At the PBE-D3(BJ) level, ATO-type SiO2 at 310 K and 1 bar shows a ΔE vs. quartz of 8.5 kJ/mol per T.